r²SCAN+rVV10 predicts that tetragonal potassium aluminum telluride KAlTe₂ (#140) has a crystallographic density Dx of 4.21 g/cm3, an energy relative to the most stable decomposition products of -84 meV per atom and an atomisation energy per atom of 3.37 eV/atom.
DFT (r2SCAN) predicts that rhombohedral ScAlCO (#166) has a crystallographic density Dx of 3.58 g/cm3, an energy relative to the most stable decomposition products of 15 meV per atom and an atomisation energy per atom of 6.43 eV/atom.
OFR2 gives tetragonal Fe₆GeSi (#123) a crystallographic density Dx of 8.27 g/cm3 and a DOS(EF) of 0.67 per eV per atom.
DFT (r2SCAN) gives tetragonal Sr₂HCl₂F (#129) a crystallographic density Dx of 3.74 g/cm3, an energy relative to the most stable decomposition products of 0 meV per atom and an atomisation energy per atom of 4.28 eV/atom.
DFT (r2SCAN) gives cubic erbium iron fluoride ErFeF₆ (#225) a crystallographic density Dx of 4.14 g/cm3 and an energy relative to the most stable decomposition products of 61 meV per atom.
r²SCAN+rVV10 gives La4Ge3 (I-43d) a crystallographic density Dx of 6.29 g/cm3, an atomisation energy per atom of 5.13 eV/atom and a DOS(EF) of 0.03 per eV per atom.
DFT (r2SCAN) predicts that wurtzite ZnO (P63mc) has a crystallographic density Dx of 5.72 g/cm3 and an atomisation energy per atom of 3.79 eV/atom. When it is measured, the density is 5.68 g/cm³ (hexagonal (6mm), single crystal) and the cohesive energy is 728.18 kJ/mol (enthalpy of atomisation at 298.15 K).
r²SCAN+U gives monoclinic potassium cerium manganese oxide K₂CeMnO₄ (#10) a crystallographic density Dx of 4.51 g/cm3 and an energy relative to the most stable decomposition products of 50 meV per atom.
r²SCAN+rVV10 gives tetragonal Sc₄GeSe₃ (#139) a crystallographic density Dx of 5.00 g/cm3, an energy relative to the most stable decomposition products of -3 meV per atom, an atomisation energy per atom of 5.32 eV/atom and a DOS(EF) of 0.40 per eV per atom.
DFT (r2SCAN) predicts that tetragonal MgBeSi₂P₄ (#82) has a crystallographic density Dx of 2.36 g/cm3, an energy relative to the most stable decomposition products of 54 meV per atom and an atomisation energy per atom of 3.98 eV/atom.
DFT (r2SCAN) predicts that BaAgAs (P63/mmc) has a crystallographic density Dx of 6.37 g/cm3, an energy relative to the most stable decomposition products of -79 meV per atom and an atomisation energy per atom of 3.53 eV/atom.
DFT (r2SCAN) gives hexagonal manganese palladium arsenide MnPdAs (#189) a crystallographic density Dx of 8.10 g/cm3, an energy relative to the most stable decomposition products of 30 meV per atom, an atomisation energy per atom of 3.83 eV/atom and a DOS(EF) of 0.29 per eV per atom.
r²SCAN+rVV10 predicts that cubic LaPdBi intermetallic (#216) has a crystallographic density Dx of 9.23 g/cm3, an energy relative to the most stable decomposition products of -83 meV per atom and an atomisation energy per atom of 4.83 eV/atom.
DFT (r2SCAN) predicts that tetragonal DyTi₂Ir₂ intermetallic (#139) has a crystallographic density Dx of 11.17 g/cm3, an energy relative to the most stable decomposition products of -25 meV per atom and a DOS(EF) of 0.93 per eV per atom.
r²SCAN+rVV10 gives orthorhombic lanthanum tin sulfide La₂SnS₅ (#55) a crystallographic density Dx of 5.14 g/cm3, an energy relative to the most stable decomposition products of -30 meV per atom and an atomisation energy per atom of 5.24 eV/atom.
DFT (r2SCAN) gives rhombohedral strontium lanthanum hydride SrLa₄H₁₀ (#166) a crystallographic density Dx of 4.69 g/cm3, an energy relative to the most stable decomposition products of 10 meV per atom, an atomisation energy per atom of 3.44 eV/atom and a DOS(EF) of 0.27 per eV per atom.
DFT (r2SCAN) predicts that FeGa2Al6 (P-62m) has a crystallographic density Dx of 4.27 g/cm3, an energy relative to the most stable decomposition products of 57 meV per atom, an atomisation energy per atom of 3.59 eV/atom and a DOS(EF) of 0.23 per eV per atom.
DFT (r2SCAN) predicts that tetragonal Sc₂CoZn intermetallic (#123) has a crystallographic density Dx of 5.19 g/cm3, an energy relative to the most stable decomposition products of -7 meV per atom, an atomisation energy per atom of 3.94 eV/atom and a DOS(EF) of 0.51 per eV per atom.
r²SCAN+rVV10 predicts that trigonal Cd₅Te₄S (#156) has a crystallographic density Dx of 5.63 g/cm3, an energy relative to the most stable decomposition products of 33 meV per atom and an atomisation energy per atom of 2.51 eV/atom.
r²SCAN+rVV10 gives CaSc2Te4 (P2/m) a crystallographic density Dx of 4.88 g/cm3, an energy relative to the most stable decomposition products of 19 meV per atom and an atomisation energy per atom of 4.51 eV/atom.
DFT (r2SCAN) gives trigonal calcium copper sulfide CaCu₂S₂ (#164) a crystallographic density Dx of 4.49 g/cm3, an energy relative to the most stable decomposition products of 17 meV per atom and an atomisation energy per atom of 4.26 eV/atom.
DFT (r2SCAN) predicts that Mg6Ge2Si (Immm) has a crystallographic density Dx of 2.75 g/cm3, an energy relative to the most stable decomposition products of 0 meV per atom and an atomisation energy per atom of 2.82 eV/atom.
DFT (r2SCAN) gives Sc2Co21B6 (Fm-3m) a crystallographic density Dx of 7.93 g/cm3, an energy relative to the most stable decomposition products of 43 meV per atom, an atomisation energy per atom of 5.17 eV/atom and a DOS(EF) of 0.85 per eV per atom.
DFT (r2SCAN) predicts that Ni5Si3 (P63/mcm) has a crystallographic density Dx of 7.05 g/cm3, an energy relative to the most stable decomposition products of 38 meV per atom, an atomisation energy per atom of 5.14 eV/atom and a DOS(EF) of 0.38 per eV per atom.
DFT (r2SCAN) gives tetragonal scandium bismuth selenide Sc₅Bi₄Se (#139) a crystallographic density Dx of 7.32 g/cm3, an energy relative to the most stable decomposition products of 43 meV per atom, an atomisation energy per atom of 4.18 eV/atom and a DOS(EF) of 0.29 per eV per atom.
DFT (r2SCAN) predicts that trigonal Hf₄NbSn₃ intermetallic (#162) has a crystallographic density Dx of 11.32 g/cm3, an energy relative to the most stable decomposition products of -14 meV per atom, an atomisation energy per atom of 5.63 eV/atom and a DOS(EF) of 0.57 per eV per atom.
r²SCAN+U predicts that Ni2Co(PO4)2 (P21) has a crystallographic density Dx of 4.31 g/cm3 and an energy relative to the most stable decomposition products of 2 meV per atom.
r²SCAN+rVV10 gives Zn5TeSe4 (I-4m2) a crystallographic density Dx of 5.44 g/cm3, an energy relative to the most stable decomposition products of 14 meV per atom and an atomisation energy per atom of 2.93 eV/atom.
DFT (r2SCAN) gives high-temperature LiBH₄ a crystallographic density Dx of 0.66 g/cm3, an energy relative to the most stable decomposition products of 35 meV per atom and an atomisation energy per atom of 3.19 eV/atom. When LiBH4 (Pnma) is measured, the density is 660 kg/m³ (298 K).
DFT (r2SCAN) gives cubic BaSnO3 (Pm-3m) a crystallographic density Dx of 7.15 g/cm3, an energy relative to the most stable decomposition products of -35 meV per atom and an atomisation energy per atom of 5.20 eV/atom. Experimentally, it has a density of 7.24 g/cm³ (cubic, 298 K).
DFT (r2SCAN) predicts that trigonal titanium niobium aluminum carbide Ti₃NbAl₂C₂ (#156) has a crystallographic density Dx of 4.66 g/cm3, an energy relative to the most stable decomposition products of 7 meV per atom, an atomisation energy per atom of 6.12 eV/atom and a DOS(EF) of 0.33 per eV per atom.
DFT (r2SCAN) predicts that orthorhombic Sr₂Pd₃ intermetallic (#64) has a crystallographic density Dx of 7.01 g/cm3, an energy relative to the most stable decomposition products of -6 meV per atom, an atomisation energy per atom of 3.82 eV/atom and a DOS(EF) of 0.22 per eV per atom.